Calculated properties

## Nb2CuAl3 (P63/mmc)
r²SCAN results
unit-cell parameter a: 5.125 Å
c-axis lattice parameter: 7.958 Å
ρ_calc: 6.059 g cm⁻³
mean NN distance: 2.622 Å
smallest interatomic separation: 2.493 Å

## pyrochlore In2Si2O7, tungsten-on-indium substitution, 1 in 8
r²SCAN results
unit-cell parameter a: 9.419 Å
mean dopant–neighbour distance over the 2 closest atoms: 2.050 Å
volume change per atom: -0.409 %

## HfZr2N (R-3m), oxygen-on-nitrogen substitution, 1 in 7
r²SCAN results
unit-cell parameter a: 3.236 Å
c-axis lattice parameter: 23.61 Å
mean dopant–neighbour distance over the 6 closest atoms: 2.317 Å
volume change per atom: -0.107 %

## LaCu2BiO2Se2 (P4mm), sulfur-on-selenium substitution (site 2 of 2), 1 in 8
r²SCAN results
unit-cell parameter a: 3.985 Å
c-axis lattice parameter: 8.855 Å
mean dopant–neighbour distance over the 4 closest atoms: 2.403 Å
volume change per atom: -0.914 %

## MgHf2In3 (Cmmm)
r²SCAN results
unit-cell parameter a: 4.198 Å
lattice parameter b: 13.66 Å
c-axis lattice parameter: 4.458 Å
ρ_calc: 9.424 g cm⁻³
mean NN distance: 3.053 Å
smallest interatomic separation: 3.036 Å

## In6P4AsSb (P3m1)
r²SCAN results
unit-cell parameter a: 4.264 Å
c-axis lattice parameter: 21.12 Å

## ordered AgGaS0.5Se1.5 (C2), germanium-on-gallium substitution, 1 in 8
r²SCAN results
unit-cell parameter a: 12.37 Å
lattice parameter b: 6.023 Å
c-axis lattice parameter: 5.889 Å
mean dopant–neighbour distance over the 4 closest atoms: 2.494 Å
volume change per atom: 1.138 %

## V3Co (Pm-3n), ruthenium-on-cobalt substitution, 1 in 8
r²SCAN results
unit-cell parameter a: 4.633 Å
mean dopant–neighbour distance over the 12 closest atoms: 2.619 Å
volume change per atom: 1.154 %

## beta-GaS (P63/mmc), Sb substituting for Ga, 1 in 16
r2SCAN+rVV10 results
unit-cell parameter a: 3.593 Å
c-axis lattice parameter: 15.78 Å
mean dopant–neighbour distance over the 4 closest atoms: 2.662 Å
volume change per atom: 2.421 %

## ScGe2 (C2/c), hafnium-on-scandium substitution, 1 in 10
r²SCAN results
unit-cell parameter a: 3.856 Å
lattice parameter b: 15.07 Å
c-axis lattice parameter: 3.780 Å
mean dopant–neighbour distance over the 10 closest atoms: 2.892 Å
volume change per atom: -0.503 %

## MnTe2 (Cmcm)
rVV10 results
unit-cell parameter a: 3.904 Å
lattice parameter b: 6.555 Å
c-axis lattice parameter: 12.50 Å

## CdAl2SnO6 (R3)
r²SCAN results
unit-cell parameter a: 5.141 Å
c-axis lattice parameter: 13.44 Å

## Cu3AlTe4 (P-43m), tin-on-aluminum substitution, 1 in 4
r²SCAN results
unit-cell parameter a: 5.851 Å
mean dopant–neighbour distance over the 10 closest atoms: 2.895 Å
volume change per atom: 1.131 %

## La2PtAl6Si4 (R-3m), tin-on-silicon substitution (site 1 of 2), 1 in 16
r²SCAN results
unit-cell parameter a: 4.207 Å
c-axis lattice parameter: 53.33 Å
mean dopant–neighbour distance over the 4 closest atoms: 2.681 Å
volume change per atom: 1.068 %

## cubic TiAl3, nickel-on-titanium substitution, 11.1% Ni
r²SCAN results
unit-cell parameter a: 3.948 Å
mean dopant–neighbour distance over the 12 closest atoms: 2.786 Å
volume change per atom: -0.580 %

## Au2Sn2Sb (Cmc21), lead-on-tin substitution (next to 3 Au and 1 Sb), 1 in 12
r²SCAN results
unit-cell parameter a: 4.343 Å
lattice parameter b: 12.81 Å
c-axis lattice parameter: 9.633 Å
mean dopant–neighbour distance over the 4 closest atoms: 2.918 Å
volume change per atom: 0.345 %